HSE06 run on alpha′-Ga2S3 (Cc), Te_Ga defect (site 1 of 2), on 1 of 24 sublattice sites finished: substitution energy E_sub = 3.8 eV
HSE06 run on Mo3W2Nb2 (C2/m), (100) slab, 14.9 Å thick finished: vacuum work function = 3.9 eV
PET-OMat-S (machine-learned potential) run on GaZn2Rh (P6_3/mmc) finished: C44 = 34.18 GPa, Poisson's ratio (Voigt–Reuss–Hill average) = 0.351, speed of sound (longitudinal, polycrystalline) = 4.449 km/s, isotropic aggregate V_S = 2.129 km/s, Debye temperature Θ_D from the average sound velocity = 284.8 K
r2SCAN+rVV10 run on Sc3CoCu2 (P4/mmm) (remark: doubtful: it includes the strain energy of another functional's geometry) finished: enthalpy of formation = -0.3 eV/atom
PBEsol run on BiInMg (F-43m), (110) slab, 9.9 Å thick finished: surface formation energy = 0.5 J m⁻²
r2SCAN+D4 run on Cd3S2Se (Fdd2), Cl_Se defect, on 1 of 4 sublattice sites finished: substitution energy E_sub = 0.6 eV
optB88-vdW run on Al2W3Ti3 (R32) finished: D(E) averaged from about 0.2 eV below to about 0.2 eV above E_F = 1.131 states/eV per atom
rVV10 run on PbCdI4 (C2/m), In substituting for Cd, 1 in 6 finished: substitution energy E_sub = 0.4 eV
PBEsol run on SnFe2Ta (Fm-3m), Sb_Sn defect, on 1 of 8 sublattice sites (remark: not the ground state) finished: substitution energy E_sub = 0.3 eV
PET-OMat-S (machine-learned potential) run on Al3Ga2P3Sb2 (Imm2) (remark: without LO-TO splitting) finished: top zone-centre optical mode = 408 cm^-1
WC run on SnInS2Br (P21/m), sheet, 2 layers finished: ionisation energy = 5.9 eV
HSE12 run on 1T-Ta2CS2 (P-3m1), sheet, 3 layers (remark: doubtful) finished: vacuum work function = 5.6 eV
optB86b-vdW run on PtSnO4 (C2/m), atomically thin sheet, 2 layers thick finished: electron affinity (EA) = 5.3 eV
r2SCAN+D3(BJ) run on Bi4Se3S5 (Cm) finished: m_e* = 0.39 mₑ
HSE06 run on TaNa2RbSe4 (I-42m), (100) slab, 11.3 Å thick finished: mean nearest-neighbour distance = 2.648 Å, geometric slab thickness excluding atomic radii = 10.64 Å, shortest interatomic contact = 2.370 Å
SevenNet-l3i5 (machine-learned potential) run on Fe2Y3Ge7 (P2/m), V_Fe (q = 0) defect, 24-atom cell, μ_i = μ_i(pure element) finished: defect formation energy = 0.5 eV